First-principles data

r²SCAN, on the structure from HSE06, of the electrons alone, at long wavelengths run on GaSiP [Imm2, orthorhombic] finished: refractive index n (r2SCAN) = 3.276, birefringence Δn (r2SCAN) = 0.122
r²SCAN, on the structure from HSE06, of the electrons alone, at long wavelengths run on LuMgCuAs2 [P3m1, trigonal] finished: refractive index n (r2SCAN) = 3.566, birefringence Δn (r2SCAN) = 0.006
r²SCAN, on the structure from HSE06, of the electrons alone, at long wavelengths run on NaLiB2C2N2H6 [P-3m1, trigonal] finished: refractive index n (r2SCAN) = 1.554, birefringence Δn (r2SCAN) = 0.181
r²SCAN, on the structure from r²SCAN+rVV10, of the electrons alone, at long wavelengths run on SbAsO3 [Pbca, orthorhombic] finished: refractive index n (r2SCAN) = 2.068, birefringence Δn (r2SCAN) = 0.207
r²SCAN, on the structure from r²SCAN, of the electrons alone, at long wavelengths run on NaBi(CO3)2 [R-3, rhombohedral] finished: refractive index n (r2SCAN) = 1.823, birefringence Δn (r2SCAN) = 0.355